Simulation summary

Ca3SiSe5 [R3m] was studied in r2SCAN, where its magnetic moment equals 0.00 Bohr magnetons per atom.

monoclinic TaN$_{2}$ [C2/m] was studied in r2SCAN+rVV10, where its magnetic moment equals 0.00 Bohr magnetons per atom.

monoclinic PdOsS$_{3}$ [P2$_{1}$/c] was studied in r2SCAN+rVV10, where its magnetic moment equals 0.00 Bohr magnetons per atom.

Within r2SCAN+rVV10, tetragonal Cu$_{2}$PSe$_{4}$ [I$\bar{4}$2m] is found to have a magnetic moment of 0.00 Bohr magnetons per atom.

Within r2SCAN+U, orthorhombic MnOF [Pmn2$_{1}$] is found to have a magnetic moment of 1.33 Bohr magnetons per atom.

Within r2SCAN, orthorhombic Ti$_{9}$Mo$_{3}$Al$_{4}$ [Pmm2] is found to have a magnetic moment of 0.00 Bohr magnetons per atom.

LuYCo2C2 [Pmmm] was studied in r2SCAN, where its magnetic moment equals 0.00 Bohr magnetons per atom.

monoclinic ScTa$_{3}$ [C2/m] was studied in r2SCAN (remark: the magnetic order is undecided), where its magnetic moment equals 0.16 Bohr magnetons per atom.

Within r2SCAN, Nb4Mn2Ge [P6/mmm] is found to have a magnetic moment of 0.00 Bohr magnetons per atom.

TiO(SO3) [P21/c] was studied in r2SCAN+U+rVV10, where its magnetic moment equals 0.00 Bohr magnetons per atom.

Within HSE06, hexagonal CsVF$_{3}$ [P6$_{3}$/mmc] is found to have a magnetic moment of 0.00 Bohr magnetons per atom.

Within r2SCAN, MnFe6 [P-6m2] is found to have a magnetic moment of 2.73 Bohr magnetons per atom.

Within r2SCAN+U, Ni3ZrO5 [P3] is found to have a magnetic moment of 0.00 Bohr magnetons per atom.

tetragonal ScZrF$_{7}$ [I4/mmm] was studied in r2SCAN+rVV10, where its magnetic moment equals 0.00 Bohr magnetons per atom.

monoclinic Co$_{3}$TiS$_{5}$ [P2$_{1}$/c] was studied in r2SCAN+rVV10, where its magnetic moment equals 0.00 Bohr magnetons per atom.

trigonal Rb$_{3}$Sb$_{2}$Br$_{9}$ [P$\bar{3}$m1] was studied in HSEsol, where its magnetic moment equals 0.00 Bohr magnetons per atom.